Calculations on Li₃YSc₂S₃Te₃ [P31m] with PET-MAD-S 1.6 (machine-learned potential) yield an E_form of -1.72 eV per atom. With r²SCAN, we obtain for InGa2BN4 [Pm] an E_form of -0.31 eV per atom. With r2SCAN+D3(BJ)-ATM, we obtain for NaReCl₆ [R3̄] an E_form of -1.15 eV per atom. With GGA-PBEsol, we obtain for MgSc₂Pt₂ [Immm] an E_form of -0.97 eV per atom.